Computed values

* Ni2IrV2Si4 (P3m1), +1% axial strain in the [0001] direction: rMS-RPBEl density of states within about 0.2 eV of the Fermi level 0.414 states/eV per atom, spin polarisation near the Fermi level 32.89 %, largest spin moment on one atom 0.791 μB
* fcc Pt, -3.6% axial strain in the [001] direction: r2SCAN meta-GGA density of states within about 0.2 eV of the Fermi level 1.718 states/eV per atom, mean Fermi velocity 4.324 10⁵ m/s, energy relative to the unstrained cell 5.789 meV/atom, uniaxial stress, positive in tension -3.528 GPa
* NiIrMnCr (Pmmm): DFT (PBEsol) (remark: not the ground state; doubtful) density of states within about 0.2 eV of the Fermi level 1.069 states/eV per atom, mean Fermi velocity 2.966 10⁵ m/s, shear modulus (Hill average) 174.9 GPa, Young's modulus (Hill average) 441.3 GPa, Poisson's ratio (Hill average) 0.261, longitudinal speed of sound in a polycrystal 6.472 km/s
* PtCoMnV (Pmmm): DFT-LDA density of states within about 0.2 eV of the Fermi level 0.652 states/eV per atom, mean Fermi velocity 3.933 10⁵ m/s, spin polarisation near the Fermi level -8.64 %, shear modulus (Hill average) 170.0 GPa, Young's modulus (Hill average) 422.4 GPa, largest spin moment on one atom 1.579 μB
* body-centered cubic V, +2.25% axial strain in the [111] direction: DFT (PBEsol) density of states within about 0.2 eV of the Fermi level 1.754 states/eV per atom, mean Fermi velocity 4.001 10⁵ m/s, energy relative to the unstrained cell 0.661 meV/atom, uniaxial stress, positive in tension 1.540 GPa
* LaAu2Li2 (I4/mmm), -0.8% biaxial strain in the (001) plane: HISS+SOC density of states within about 0.2 eV of the Fermi level 0.374 states/eV per atom
* V2Ti2C3 (R3m), external pressure of 12 GPa: DFT (PBEsol) density of states within about 0.2 eV of the Fermi level 0.460 states/eV per atom
* NbW4Mo5 (P4/mmm), +2% uniaxial strain along [001], other dimensions held: r2SCAN meta-GGA density of states within about 0.2 eV of the Fermi level 0.575 states/eV per atom, uniaxial stress, positive in tension 9.426 GPa
* Sn2Cr (P6222), (0001)-plane biaxial strain: +0.75%: HSE06 hybrid DFT density of states within about 0.2 eV of the Fermi level 0.432 states/eV per atom, spin polarisation near the Fermi level -10.97 %, largest spin moment on one atom 3.739 μB
* TaC (Cmcm), lattice fixed to that of TaB: DFT (PBEsol) density of states within about 0.2 eV of the Fermi level 0.498 states/eV per atom, mean Fermi velocity 6.363 10⁵ m/s
* AuHf4GeC2 (P-6m2), (0001)-plane biaxial strain: -3%: r2SCAN meta-GGA density of states within about 0.2 eV of the Fermi level 0.460 states/eV per atom, energy relative to the unstrained cell 30.67 meV/atom, mean in-plane stress, positive in tension -10.23 GPa
* IrCu6 (R-3m), +1% uniaxial strain along [0001]: DFT (PBEsol) density of states within about 0.2 eV of the Fermi level 0.409 states/eV per atom, energy relative to the unstrained cell 0.942 meV/atom, uniaxial stress, positive in tension 2.835 GPa